Simulation summary

r²SCAN run on TiMoP2 [Imm2, No. 44] finished: unscreened plasma energy of free electrons = 1.69 eV, least unscreened plasma energy over polarisations = 1.09 eV, lowest plasmon = 21.16 eV, sunlight absorbed by an opaque piece = 48 %, daylight through a 10 nm film = 18 %, width of hyperbolic range = 0.00 eV
r²SCAN run on Sc4RhZn2In [R-3m, No. 166] finished: unscreened plasma energy of free electrons = 3.51 eV, least unscreened plasma energy over polarisations = 3.22 eV, lowest plasmon = 13.05 eV, sunlight absorbed by an opaque piece = 46 %, daylight through a 10 nm film = 33 %, width of hyperbolic range = 0.00 eV
r²SCAN run on half-Heusler TiIrAs finished: elastic constant (C11) = 254 GPa, elastic constant (C12) = 150 GPa, elastic constant (C44) = 84.8 GPa
r²SCAN+rVV10 run on C5H6Br2N2 [Cmce, No. 64] finished: elastic constant (C44) = 10.7 GPa, elastic constant (C55) = 1.3 GPa, elastic constant (C66) = 0.5 GPa
r²SCAN+rVV10 run on InGaSe3 [P21/m, No. 11] finished: electron mass (along b) = 0.20 m_e, electron mass (at 10° from the normal to the bc plane) = 0.52 m_e, electron mass (at 10° from c) = 0.74 m_e
r²SCAN run on DyFeSi [P4/nmm, No. 129] finished: bulk modulus = 95 GPa
r²SCAN run on Mg15Sb [P-6m2, No. 187], Mössbauer signal from 121Sb nuclei finished: isomer shift against InSb (Sb) = -1.07 mm/s, quadrupole coupling (Sb) = -2.54 mm/s, field gradient Vzz (Sb) = 5.80 ×10²¹ V/m², field gradient's asymmetry (Sb) = 0.00
r²SCAN run on Mg2Pd3Zn [P4/mmm, No. 123] finished: formation energy = -0.68 eV/atom
r²SCAN+rVV10 run on K5SbO4Br2 [Amm2, No. 38] finished: distance to the next valence band = 0.60 eV
r²SCAN shifted to the HSE06 gap run on RuIrF6 [R-3, No. 148] finished: refractive index at 589 nm (across c) = 2.31, refractive index at 589 nm (along c) = 2.39
r²SCAN run on Ti6InC [R-3, No. 148] finished: nearest neighbours (Ti–C) = 2.08 Å, nearest neighbours (Ti–In) = 2.93 Å
r²SCAN+rVV10 run on Sr11P10 [I4/mmm, No. 139] finished: mean Bader charge (Sr) = 1.38 e, mean Bader charge (P) = -1.52 e